Computed values

| crystal | symmetry | case | theory | remark | result |
|---|---|---|---|---|---|
| cubic Al2Y | Fd-3m, No. 227 | randomly distributed Al_Y substitutional defects, concentration 18% on the yttrium sublattice, 5.9 per 100 sites overall | PBEsol | - | RMS atomic displacement from lattice sites 0.10 Å; largest principal strain against the perfect crystal at equal volume (in any cell, uncertain by up to 2 points) 0.6 % |
| cubic tantalum nitride | Fm-3m, No. 225 | N lattice sites left vacant at random, concentration 12% on the nitrogen sublattice, 5.8 per 100 sites overall | PBEsol | the perfect host distorts too; part may come from the host's own distortion | RMS atomic displacement from lattice sites 0.13 Å; largest principal strain against the perfect crystal at equal volume (in any cell, uncertain by up to 2 points) 1.3 % |
| orthorhombic titanium disilicide | Fddd, No. 70 | H atoms randomly occupying interstitial sites, concentration of 11.9 per 100 host sites | PBEsol | - | RMS atomic displacement from lattice sites 0.08 Å; largest principal strain against the perfect crystal at equal volume (in any cell, uncertain by up to 2 points) 0.5 %; average number of Si neighbors per interstitial atom 2; average number of Ti neighbors per interstitial atom 2 |
| cubic tantalum carbide | Fm-3m, No. 225 | randomly distributed Ru_Ta substitutional defects, concentration 24% on the tantalum sublattice, 12.0 per 100 sites overall | PBEsol | - | RMS atomic displacement from lattice sites 0.11 Å; largest principal strain against the perfect crystal at equal volume (in any cell, uncertain by up to 2 points) 0.5 % |